DFT-r2SCAN predicts that HfSn(PO4)2 (space group C2/m) has a VB1–VB2 splitting of 0.78 eV. r2SCAN+rVV10 gives monoclinic C10H10F6N2O4 (space group P21/c, no. 14) a VB1–VB2 splitting of 0.00 eV. DFT-r2SCAN gives rhombohedral Tl6MoO12 (space group R-3, no. 148) a VB1–VB2 splitting of 0.00 eV. r2SCAN+rVV10 predicts that monoclinic C4H10N12O8 (space group C2/c, no. 15) has a VB1–VB2 splitting of 0.04 eV. DFT-r2SCAN gives Li3Pm2YS6 (space group C2/m) a VB1–VB2 splitting of 0.13 eV. DFT-r2SCAN predicts that triclinic TbWO4Br (space group P-1, no. 2) has a VB1–VB2 splitting of 0.57 eV. DFT-r2SCAN predicts that SrCrO4 (space group Cmcm) has a VB1–VB2 splitting of 0.00 eV. r2SCAN+rVV10 gives C19H17NaO19Zn3 (space group P1) a VB1–VB2 splitting of 0.00 eV. DFT-r2SCAN gives monoclinic Ag2Al2Se3S (space group C2, no. 5) a VB1–VB2 splitting of 0.20 eV. DFT-r2SCAN predicts that tetragonal Sr2AgCuS2F2 (space group P-4m2, no. 115) has a VB1–VB2 splitting of 0.00 eV. DFT-r2SCAN gives Tl2MgF4 (space group I4/mmm) a VB1–VB2 splitting of 0.00 eV. DFT-r2SCAN gives rhombohedral Li4PmTm3Se8 (space group R-3m, no. 166) a VB1–VB2 splitting of 0.00 eV. r2SCAN+rVV10 gives tetragonal K4TiS4 (space group P42/nmc, no. 137) a VB1–VB2 splitting of 0.00 eV. r2SCAN+rVV10 predicts that CsLuGeSe3 (space group P21/m) has a VB1–VB2 splitting of 0.37 eV. r2SCAN+rVV10 gives Sr4BiSbO (space group Cmcm) a VB1–VB2 splitting of 0.00 eV. r2SCAN+rVV10 gives trigonal KInZrCl6 (space group P-31c, no. 163) a VB1–VB2 splitting of 0.31 eV. r2SCAN+rVV10 predicts that monoclinic C6H4N2O (space group P21/c, no. 14) has a VB1–VB2 splitting of 0.00 eV. r2SCAN+rVV10 predicts that triclinic C10H11N3O4 (space group P-1, no. 2) has a VB1–VB2 splitting of 0.11 eV. DFT-r2SCAN gives monoclinic SrAcTcN4 (space group P21/m, no. 11) a VB1–VB2 splitting of 0.00 eV. DFT-r2SCAN predicts that trigonal Rb3SrCd2F9 (space group P-3m1, no. 164) has a VB1–VB2 splitting of 0.00 eV. DFT-r2SCAN gives tetragonal Sr3AlHO4 (space group I4/mcm, no. 140) a VB1–VB2 splitting of 0.00 eV. DFT-r2SCAN predicts that monoclinic Sr2Ac3PaN6 (space group C2/m, no. 12) has a VB1–VB2 splitting of 0.23 eV. DFT-r2SCAN gives orthorhombic Tl2SrO4 (space group Pnma, no. 62) a VB1–VB2 splitting of 0.07 eV. r2SCAN+rVV10 predicts that Rb2Ni3Se4 (space group Fmmm) has a VB1–VB2 splitting of 0.27 eV. r2SCAN+rVV10 gives monoclinic C4H12N12Na2O6 (space group C2/m, no. 12) a VB1–VB2 splitting of 0.43 eV. DFT-r2SCAN gives monoclinic PaTaO5 (space group C2/c, no. 15) a VB1–VB2 splitting of 0.24 eV. r2SCAN+rVV10 predicts that BPN3H9 (space group P21/c) has a VB1–VB2 splitting of 0.00 eV. r2SCAN+rVV10 gives monoclinic ZnCl2 a VB1–VB2 splitting of 0.00 eV. DFT-r2SCAN predicts that monoclinic GeSiON2 (space group P21, no. 4) has a VB1–VB2 splitting of 0.11 eV. r2SCAN+rVV10 gives monoclinic C15H12N2O3 (space group P21, no. 4) a VB1–VB2 splitting of 0.00 eV. DFT-r2SCAN gives monoclinic YTiO3Br (space group C2/m, no. 12) a VB1–VB2 splitting of 0.00 eV. DFT-r2SCAN gives orthorhombic RbTaWO6 (space group Ima2, no. 46) a VB1–VB2 splitting of 0.00 eV.